[PBEsol] Mo [Im-3m], randomly placed Ti atoms on Mo sites, defect-to-lattice-site ratio 6.0:100: typical Ti–Ti nearest-neighbor distance = 3.20 Å, typical separation of Ti from its nearest Mo neighbour = 2.70 Å, typical Mo–Mo nearest-neighbor distance = 2.69 Å